First-principles data

| Compound | Space group | System | Functional | Remark | Result |
|---|---|---|---|---|---|
| Cl on O's site in amorphous InGaZnO4 of low density (5.24 g/cm³) | - | at an O site originally bonded to Ga at 1.82 Å, Ga at 1.89 Å, Zn at 2.03 Å | HSE | a learned potential made the glass; not checked against measurements; one site in one model | transition level below conduction band (+1/-1) -0.27 eV |
| quartz (silica) | P3221 | As_Si–V_Si, charge 0, spin 1/2, about C1 symmetry, nucleus: Si with 4 O at 1.61 to 1.62 Å, 3.12 Å from the atom with the most spin | HSE | the isotropic part lacks core polarization | principal ²⁹Si hyperfine value (smallest in size) 0.47 MHz; principal ²⁹Si hyperfine value (middle in size) 0.48 MHz; principal ²⁹Si hyperfine value (largest in size) -0.77 MHz |